DFT results

crystal; space group; case; functional; remark; defect formation energy [eV]
wurtzite silicon carbide; -; neutral C_Si defect, Si-rich case, periodic cell with 36 atoms; DFT (PBE); doubtful; 4.10
tetragonal CuZr₂Se₄; I4₁/amd; neutral Va_Cu defect, 28-atom simulation cell, with respect to the elemental phases; DFT (PBE); doubtful: it includes the strain energy of another functional's geometry; -1.02